First-principles data

bismuth titanate (#9) | r2SCAN meta-GGA | vibrational free energy at 50 K 58 meV/atom | vibrational free energy at 100 K 56 meV/atom | vibrational free energy at 200 K 43 meV/atom | vibrational free energy at 298 K 23 meV/atom | vibrational free energy at 600 K -77 meV/atom | vibrational free energy at 1000 K -266 meV/atom
Al2Ge2O7 (#15) | r2SCAN meta-GGA | vibrational free energy at 50 K 86 meV/atom | vibrational free energy at 100 K 85 meV/atom | vibrational free energy at 200 K 79 meV/atom | vibrational free energy at 298 K 66 meV/atom | vibrational free energy at 600 K -4 meV/atom | vibrational free energy at 1000 K -150 meV/atom
silver phosphate (#15) | r2SCAN meta-GGA | vibrational free energy at 50 K 63 meV/atom | vibrational free energy at 100 K 59 meV/atom | vibrational free energy at 200 K 42 meV/atom | vibrational free energy at 298 K 16 meV/atom | vibrational free energy at 600 K -97 meV/atom | vibrational free energy at 1000 K -303 meV/atom
Ti2GeSi3 (C2221) | r2SCAN meta-GGA | vibrational free energy at 50 K 47 meV/atom | vibrational free energy at 100 K 46 meV/atom | vibrational free energy at 200 K 36 meV/atom | vibrational free energy at 298 K 17 meV/atom | vibrational free energy at 600 K -83 meV/atom | vibrational free energy at 1000 K -273 meV/atom
vanadium dioxide (#15) | r2SCAN+U | vibrational free energy at 50 K 76 meV/atom | vibrational free energy at 100 K 76 meV/atom | vibrational free energy at 200 K 69 meV/atom | vibrational free energy at 298 K 55 meV/atom | vibrational free energy at 600 K -20 meV/atom | vibrational free energy at 1000 K -174 meV/atom
BaSr4Fe5O15 (P4/mmm) | r2SCAN+U | vibrational free energy at 50 K 51 meV/atom | vibrational free energy at 100 K 50 meV/atom | vibrational free energy at 200 K 39 meV/atom | vibrational free energy at 298 K 20 meV/atom | vibrational free energy at 600 K -78 meV/atom | vibrational free energy at 1000 K -265 meV/atom
CaAl2Si2O8 (P-3c1) | r2SCAN meta-GGA | vibrational free energy at 50 K 93 meV/atom | vibrational free energy at 100 K 92 meV/atom | vibrational free energy at 200 K 86 meV/atom | vibrational free energy at 298 K 74 meV/atom | vibrational free energy at 600 K 7 meV/atom | vibrational free energy at 1000 K -134 meV/atom
MgZnGeO4 (P4122) | r2SCAN meta-GGA | vibrational free energy at 50 K 75 meV/atom | vibrational free energy at 100 K 74 meV/atom | vibrational free energy at 200 K 68 meV/atom | vibrational free energy at 298 K 55 meV/atom | vibrational free energy at 600 K -18 meV/atom | vibrational free energy at 1000 K -170 meV/atom